Within DFT-r2SCAN, MnPd2O6 [Pnnm, orthorhombic] is found to have a net moment of 0.0 μB/atom.
Sr6TiIr2O12 [C2/m, monoclinic] was studied in DFT-r2SCAN, where its net moment equals 0.1 μB/atom.